{"compound": "nickel at the Σ13 (31-40)[0001] symmetric tilt boundary of hexagonal close-packed Ru", "system": "area per solute atom of 0.83 nm²", "method": "PBEsol", "remark": "only its sign in r2SCAN was checked against measurements", "Rice-Wang ΔW_sep per solute, no solute migration to a better surface site after cleavage (< 0 embrittling) [eV]": -0.10}
{"compound": "Sb-doped Σ5 (310)[001] symmetric tilt grain boundary of bcc Mo", "system": "area per solute atom of 0.78 nm²", "method": "r2SCAN", "remark": "only its sign was checked against measurements", "Rice-Wang ΔW_sep per solute, no solute migration to a better surface site after cleavage (< 0 embrittling) [eV]": -2.57, "change in work of separation per area, solute retained at the site exposed by cleavage [J/m^2]": -0.52}
{"compound": "Cu substituting for Al at the Σ5 (210)[001] symmetric tilt grain boundary in CsCl-type NiAl", "system": "one solute atom per 0.73 nm²", "method": "RPBE", "remark": "not checked against measurements", "Rice-Wang strengthening energy per solute atom (positive = strengthening, negative = embrittling), solute in its most stable site on either fracture surface [eV]": -0.29}
{"compound": "Pd at the Σ13 (510)[001] STGB in fcc Cu", "system": "area per solute atom of 0.98 nm²", "method": "PBEsol", "remark": "only its sign in r2SCAN was checked against measurements", "Rice-Wang strengthening energy per solute atom (positive = strengthening, negative = embrittling), solute in its most stable site on either fracture surface [eV]": 0.38}
{"compound": "In substituted for Cu at the (211) twin boundary of θ-phase CuAl2", "system": "area per solute atom of 0.74 nm²", "method": "PBEsol", "remark": "not checked against measurements; a lower, rearranged form isn't counted", "Rice-Wang strengthening energy per solute atom (positive = strengthening, negative = embrittling), solute in its most stable site on either fracture surface [eV]": -1.64}
{"compound": "Nb segregated at the Σ5 (210)[001] symmetric tilt grain boundary in fcc Ir", "system": "area per solute atom of 0.83 nm²", "method": "RPBE", "remark": "only its sign in r2SCAN was checked against measurements; the fracture surfaces are metastable", "Rice-Wang ΔW_sep per solute, no solute migration to a better surface site after cleavage (< 0 embrittling) [eV]": 0.35}